{"formula": "α-cristobalite SiO2(101) with 4.9 single silanols per nm²", "case": "etch step (*O)SiCl3 + Cl2(g) → *OCl + SiCl4(g) (Cl2 breaking the last Si-O back bond; once the site has reacted with 2 HCl), 1.63 nm² cell", "xc": "HSE06-D3(BJ)//r2SCAN+rVV10", "theoretical gap of the thin slab with its surface states (before the step) [eV]": 7.51, "highest occupied level of the slab (before the step, relative to vacuum) [eV]": -8.90, "lowest unoccupied level of the slab (before the step, relative to vacuum) [eV]": -1.40, "theoretical gap of the thin slab with its surface states (after the step, with any gaseous product gone) [eV]": 5.57, "highest occupied level of the slab (after the step, with any gaseous product gone, relative to vacuum) [eV]": -8.53, "lowest unoccupied level of the slab (after the step, with any gaseous product gone, relative to vacuum) [eV]": -2.96}
{"formula": "the reactant complex of the gas-phase protolysis Ti(N(CH3)2)2Cl2 + N2H4 → Ti(N(CH3)2)(NH2NH)Cl2 + HN(CH3)2", "case": "singlet", "xc": "ωB97X-D3(BJ)", "entropy at 298 K and 1 bar relative to the separated reactants [J/(mol K)]": -174.1, "total Hirshfeld charge on the first reactant's atoms [e]": -0.17}
{"formula": "wurtzite aluminium nitride", "sg": "P63mc", "case": "Na incorporated on the Al sublattice, charge 0, spin 1, about Cs symmetry, nucleus: N with 3 Al at 1.81 to 1.82 Å and 1 Na at 2.15 Å, 3.6 Å from the atom with the most spin", "xc": "HSE06", "principal ¹⁴N hyperfine value (smallest in size) [MHz]": -0.15, "principal ¹⁴N hyperfine value (middle in size) [MHz]": -0.51, "principal ¹⁴N hyperfine value (largest in size) [MHz]": 4.18, "core-polarization part of the isotropic ¹⁴N hyperfine coupling [MHz]": -1.59}
{"formula": "wurtzite GaN with Mg on 16.7% of the cation sites and Hf on 16.7% of the cation sites", "case": "(0001) film at 0% biaxial strain, one quasi-random Ga32Mg8Hf8N48 cell, lowest unconstrained path found for polarization reversal in 48 formula units", "xc": "r2SCAN+rVV10", "volume per cation site (at the transition state) [Å³]": 24.62, "c/a ratio (at the transition state)": 1.614, "theoretical band gap (at the transition state) [eV]": 2.1}
{"formula": "[Zn(C7H4O3)(H2O)4](aq)", "case": "octahedral, singlet, ligand bound by 1 carboxyl O and 1 phenolic O; ligand, in any protonation state: salicylate", "xc": "B3LYP-D4/C-PCM with no outer waters", "O-H bond length of the most positive H [Å]": 0.971, "zero-point energy [kJ/mol]": 506.4, "coordination number of Zn": 6}
{"formula": "corundum-type gallium sesquioxide", "case": "As incorporated on the O sublattice, 1E20 defects/cm3 of charge +5, As shifted off its lattice site (interstitial-like, adjacent vacancy), no phonon scattering by carriers, direction-averaged", "xc": "r2SCAN + T-matrix and Boltzmann transport", "remark": "this method missed its lab check on dopants that give free carriers; the defect's scattering is probably a little low; rough, as a distortion around the defect is nearly unstable", "reduction of the lattice thermal conductivity at 300 K [%]": 46, "added thermal resistivity at 300 K [m K/kW]": 51}
{"formula": "orthorhombic molybdenum hemicarbide", "sg": "Pbcn", "case": "Nb solute, rich limits from the elemental reference phases or the onset of spontaneous vacancy formation, neglecting secondary compound phases", "xc": "optB86b-vdW on r2SCAN geometries", "remark": "the same calculation in r2SCAN missed its lab check", "equilibrium activation energy of diffusion by Mo vacancies, from its most stable site (Mo-rich) [eV]": 5.33, "equilibrium activation energy of diffusion by Mo vacancies, from its most stable site (C-rich) [eV]": 5.05}
{"formula": "GaN(10-10):NH2,H (one NH2 per top Ga, one H per top N) with 1.0 NH2 nm⁻² → F", "case": "0.99 nm² supercell", "xc": "r2SCAN+rVV10", "highest occupied level of the slab's upper half (relative to vacuum) [eV]": -5.65, "lowest unoccupied level of the slab's upper half (relative to vacuum) [eV]": -2.79}
{"formula": "nitrogen dangling bond with two Al neighbours and one Ga neighbour plus an added F atom, near the interface of Si3N4 grown on the polar faces of Al0.25Ga0.75N", "case": "1.0 Å from the Si3N4/N-face Al0.25Ga0.75N(000-1) interface (interface 2), on the Al0.25Ga0.75N side", "xc": "r2SCAN", "remark": "one site in one model; a lower structure may be missing; the passivant doesn't stay bonded at the defect; the defect moves or rebonds away from this site; its depth differs with its charge; the same calculation in HSE06 missed its lab check", "transition level above valence band of Al0.25Ga0.75N (-1/-2) [eV]": 1.56}
{"formula": "indium zinc oxide (amorphous, 2 In per 1 Zn)", "case": "In atom (bonded to 5 O and 1 H; to 5 O without the defect; 2.06 Å from the defect) at interstitial H (charge -1; as H on metal; nearest metals In at 2.0 Å, In at 2.1 Å, In at 2.8 Å, In at 3.0 Å and Zn at 3.0 Å)", "xc": "LAK on r2SCAN geometries", "remark": "such values missed their lab check, which had only other elements; a learned potential made the glass; usually not the lowest form at this charge; includes a lasting rearrangement of the glass", "quadrupole coupling C_Q of ¹¹⁵In [MHz]": 144}
{"formula": "TiAl3", "sg": "I4/mmm", "case": "Ir migration by the vacancy mechanism, starting from Ir on Al's site and a vacancy of Al, whose lowest pair has Ir moved to Ti's site", "xc": "PBEsol on r2SCAN geometries", "remark": "not checked against measurements; activation energies built on it missed their lab check", "migration barrier (within the (001) plane) [eV]": 1.37, "upper bound on the migration barrier (in all three dimensions) [eV]": 1.95, "top of the highest hop in which the guest moves (above the lowest guest-vacancy pair) [eV]": 1.37}
{"formula": "reaction of the F⁻ anion with Zr(OH)3–OZr(OH)3 (model compound for ZrO2) that cleaves the Zr–O linkage in water", "case": "6 additional explicit waters, etchant concentration 1 mol/L, via initial coordination of the entering group to the metal", "xc": "PBE0-D3(BJ)/SMD//B3LYP-D4", "remark": "this method missed its lab check; includes the metal's uptake of water; the metal may hold too few waters; forms with a further bridge, which can be much lower, were left out", "Gibbs energy of the reactant complex relative to the separated reactants (25 °C) [kJ/mol]": -63.6, "Gibbs energy of the first transition state relative to the separated reactants (Zr-F forms, 25 °C) [kJ/mol]": -23.2, "Gibbs energy of the intermediate relative to the separated reactants (with the bond whole and a new group other than water on the metal, 25 °C) [kJ/mol]": -95.1, "Gibbs energy of the second transition state relative to the separated reactants (Zr-O breaks, 25 °C) [kJ/mol]": -48.4, "Gibbs energy of the product complex relative to the separated reactants (25 °C) [kJ/mol]": -77.6}
{"formula": "Pca2₁ HfO2 with 3.12% Be on cation sites, compensated by vacancies on 1.56% of O sites", "case": "0% biaxial strain relative to the polar phase's (111) plane, lowest-energy orientation for this phase, one Hf31BeO63 SQS cell", "xc": "LDA", "remark": "not checked against measurements", "shortest edge of the pseudocubic cell [Å]": 4.978, "middle edge of the pseudocubic cell [Å]": 4.989, "longest edge of the pseudocubic cell [Å]": 5.189}
{"formula": "HCOO* on C6H6-precovered Mo(110), 1.7 C6H6 nm⁻²", "case": "supercell area of 1.75 nm²", "xc": "optB88-vdW//rev-vdW-DF2", "remark": "the same calculation in rev-vdW-DF2 missed its lab check on clean surfaces", "formation energy (against H2O(g), CH4(g) and H2(g)) [eV]": -0.29}
{"formula": "alpha-Al2O3", "sg": "R-3c", "case": "Re on Al's site, charge +1, spin 3/2, about C3 symmetry, nucleus: Re with 6 O at 1.98 to 2.02 Å, part of the defect and with the most spin", "xc": "DD-PBE0 on HSE06 geometries", "net spin on the atom (in its Voronoi cell) [electrons]": 2.293}
{"formula": "gaseous CHFBr", "case": "name: bromofluoromethyl radical", "xc": "G0W0@ωB97X-D3(BJ)//ωB97X-D3(BJ)", "remark": "not checked against measurements", "binding energy of occupied level 13 (counted from the highest, with levels of like energy grouped) [eV]": 38.9}
{"formula": "elementary step SiHF* + * → SiF* + H* on Mo5Si3(110) with Si termination", "xc": "harmonic transition-state theory on optB88-vdW//rev-vdW-DF2", "remark": "the same calculation in rev-vdW-DF2 missed its lab check on barriers; the barrier may be too low, as DFT didn't follow the whole path", "log10 of the forward rate constant in s⁻¹ (200 °C)": 5.9, "log10 of the forward rate constant in s⁻¹ (300 °C)": 7.1, "log10 of the forward rate constant in s⁻¹ (400 °C)": 7.9, "log10 of the backward rate constant in s⁻¹ (300 °C, per site at unit coverages)": 5.8}
{"formula": "the reaction NiCl2(g) + HCHO(g) → Ni(s) + CO(g) + 2 HCl(g)", "xc": "ωB97M(2) with measured sublimation enthalpies", "remark": "the same calculation in ωB97M-V missed its lab check", "reaction enthalpy at 298 K [eV]": -1.05}
{"formula": "Ge(111), with one H on each top Ge atom", "case": "etch step (*Ge)SiBr3 + Br(g) → *Ge• + SiBr4(g) (Br• breaking the last Si-Ge back bond, from the Si side), 1.25 nm² cell", "xc": "HSE06-D3(BJ)//r2SCAN+rVV10", "remark": "this method missed its lab check on barriers; a barrierless path may exist; its electronic state is in doubt; semilocal DFT tends to lower or remove radicals' barriers", "reverse barrier (from the adsorbed products) [eV]": 0.99, "overall barrier (largest rise from any state to a later one, desorption included) [eV]": 0.56}
{"formula": "subsurface interstitial N under the Al/Ni-terminated NiAl(110) surface", "case": "the most weakly bound atom of an adsorbed layer of 10.0 N atoms/nm² (7 per cell), with the others left on the surface, most stable site 2.15 to 4.3 Å deep", "xc": "r2SCAN+rVV10 on rescaled rev-vdW-DF2 geometries", "remark": "the same calculation in rev-vdW-DF2 missed its lab check on pure metals; the layer reconstructs the surface, and other reconstructions may be lower; reference state: metastable, as a structure with a displaced host atom lies over 1 eV lower", "energy relative to N on the surface [eV]": 1.13}
{"formula": "tetragonal zirconium trialuminide", "sg": "I4/mmm", "case": "cleavage along the (101) plane, DO₂₃, cleavage between layers d = 0.49 Å apart, Al outermost on each face", "xc": "r2SCAN", "rigid separation energy (at a rigid opening of 0.15 Å) [J/m²]": 0.092, "rigid separation energy (at a rigid opening of 0.3 Å) [J/m²]": 0.323, "rigid separation energy (at a rigid opening of 0.45 Å) [J/m²]": 0.641, "rigid separation energy (at a rigid opening of 0.6 Å) [J/m²]": 1.005, "rigid separation energy (at a rigid opening of 0.67 Å) [J/m²]": 1.181, "rigid separation energy (at a rigid opening of 0.8 Å) [J/m²]": 1.505}
{"formula": "gaseous InMe2(NHtBu)", "case": "name: (tert-butylamido)dimethylindium", "xc": "binary-encounter-Bethe (BEB) theory on G0W0 levels//ωB97X-D3(BJ)", "remark": "not checked against measurements", "total electron-impact ionization cross section at 10 eV [Å²]": 0.435, "total electron-impact ionization cross section at 12 eV [Å²]": 1.35, "total electron-impact ionization cross section at 15 eV [Å²]": 4.00, "total electron-impact ionization cross section at 20 eV [Å²]": 9.82, "total electron-impact ionization cross section at 30 eV [Å²]": 18.0, "total electron-impact ionization cross section at 50 eV [Å²]": 24.6}
{"formula": "cleavage of SiH2I2* into SiH2I* + I* on a CoSi2(111) slab terminated by Si and pre-covered by 3.4 acac per nm²", "case": "1.49 nm² cell, acac: acetylacetonate", "xc": "optB88-vdW//rev-vdW-DF2", "remark": "the same calculation in rev-vdW-DF2 missed its lab check on clean surfaces' barriers; the layer has a lower arrangement that the search missed; the surface itself rearranges; counts from the reactant's rearranged layer; the top may be too high, as its layer is in a higher form than the reactant's; the barrier may be too low, as DFT didn't follow the whole path; a lower path may have been missed", "energy of the transition state relative to the gas-phase reactant [eV]": -0.07}
{"formula": "dissociation of adsorbed OH into adsorbed H and O on Rh(211) with 7.5 preadsorbed C atoms per nm²", "case": "supercell area of 1.07 nm²", "xc": "rev-vdW-DF2", "remark": "this method missed its lab check on clean surfaces' barriers; the surface itself rearranges; the search may have missed a lower arrangement of the layer; may include a further rebuilding of the surface", "activation barrier from the adsorbed reactant [eV]": 1.21, "reverse activation barrier from the separately adsorbed products [eV]": 1.12, "energy of the transition state less that on the clean surface, both relative to the gas [eV]": 0.65}
{"formula": "bixbyite diindium trioxide", "case": "vacant In site next to Zn incorporated on the In sublattice, In sites: CN = 6 to O, d_avg = 2.18 Å, and CN = 6 to O, d_avg = 2.19 Å, M = 0 μB (q = -2), 1 μB (q = -3), metastable at q = -2", "xc": "DD-r2SCAN", "remark": "one charge is never the lowest (negative U); a lower electronic state was found; the pair isn't bound at some charges; one vibration describes it poorly; from an extrapolated curve; such values missed their lab check", "Huang Rhys factor (charge -3, from the geometry of charge -2)": 120}
{"formula": "MgO(111) (hydroxylated, bridging OH: 13.1 nm⁻²)", "case": "Cl atom (bonded to Zr; accepting an H bond from O; one of 4 alike) of intact adsorbed ZrCl4, coverage 1.09 × 10¹⁴ cm⁻²", "xc": "HSE06 ΔSCF on r2SCAN+rVV10 geometries", "remark": "not checked against measurements", "core-level Cl 2p3/2 binding-energy shift (relative to Cl bonded to Zr in gaseous ZrCl4) [eV]": -5.43}
{"formula": "reaction Ni(tmeda)Cl2* → NiCl2* + tmeda* on Ni/Si-terminated NiSi(010) (axes b < a < c)", "case": "tmeda: tetramethylethylenediamine", "xc": "rev-vdW-DF2", "remark": "the surface itself rearranges; it probably has a faster way to split; further bonds break past the saddle", "Ni-N distance in the transition state (breaking bond) [Å]": 3.16, "magnitude of the transition state's imaginary frequency (rigid slab) [cm-1]": 59, "net Bader charge on the adsorbate in the transition state [e]": -0.79, "zero-point correction to the forward barrier [eV]": -0.11}
{"formula": "Al-site Mo at the [1-10] symmetric tilt Σ3 (111) grain boundary in CsCl-type IrAl", "case": "solute concentration at the boundary of 1 atom/0.62 nm²", "xc": "r2SCAN", "remark": "not checked against measurements; the fracture surfaces are metastable", "Rice-Wang change in the work of separation per solute atom (negative if embrittling) (solute left where the cleavage finds it) [eV]": 1.48, "change in the work of separation per area (solute left where the cleavage finds it) [J/m²]": 0.38, "free-surface segregation energy from a substitutional site in bulk IrAl (negative if bound) (solute left where the cleavage finds it) [eV]": -0.89}
{"formula": "diamond cubic elemental silicon", "sg": "Fd-3m", "case": "I substitutional, net charge +2, 1 unpaired e⁻, 1E20 defects/cc, temperature 300 K, relaxation-time approx., free-carrier scattering omitted", "xc": "r2SCAN + T-matrix and Boltzmann transport", "remark": "this method missed its lab check on dopants that give free carriers; leaves out scattering by the defect's spin or reorientation", "phonon frequency (below which 50% of the heat is carried) [THz]": 1.5, "phonon mean free path (below which 50% of the heat is carried) [nm]": 440}
{"formula": "clean (110) InP", "case": "reaction In(CH3)3(g) → In(CH3)2* + CH3* (dissociative adsorption; In(CH3)2 goes to the P atom and CH3 to the In atom) at two top atoms that face each other across a trough (bare In and bare P), cell area 1.47 nm²", "xc": "r2SCAN+rVV10", "remark": "this method missed its lab check on barriers; a barrierless path may exist; a higher saddle may lie on the way; a lower path may exist; the saddle covers only a later part of the step; the saddle may be that of another motion", "activation barrier (from the start of the path) [eV]": 0.16, "transition-state energy (relative to the separated reactants) [eV]": -1.34}
{"formula": "indium zinc oxide (amorphous, 1 In per 3 Zn)", "case": "O atom (bonded to 1 In and 3 Zn; 1.96 Å from the defect) at two interstitial H from a split H2 (charge 0; as one H on metal and a hydroxyl; the metals nearest to either H are Zn at 1.6 Å, Zn at 1.7 Å, Zn at 2.5 Å, Zn at 2.5 Å and In at 2.7 Å)", "xc": "r2SCAN", "remark": "not checked against measurements; a learned potential made the glass; includes a lasting rearrangement of the glass; with the core hole its sign may differ", "initial-state O 1s binding-energy shift (relative to its element's mean in the defect-free film) [eV]": 0.21, "initial-state O 1s binding-energy shift (relative to the same atom without the defect) [eV]": 0.53}
{"formula": "gaseous PtCl2(PMe3)", "case": "name: dichloro(trimethylphosphine)platinum", "xc": "binary-encounter-Bethe (BEB) theory on G0W0 levels//ωB97X-D3(BJ)", "remark": "not checked against measurements", "electron-impact ionization rate coefficient (Maxwellian electrons, kT = 2 eV) [m³/s]": 1e-15, "electron-impact ionization rate coefficient (Maxwellian electrons, kT = 3 eV) [m³/s]": 7.4e-15, "electron-impact ionization rate coefficient (Maxwellian electrons, kT = 5 eV) [m³/s]": 4.4e-14, "electron-impact ionization rate coefficient (Maxwellian electrons, kT = 10 eV) [m³/s]": 2.1e-13}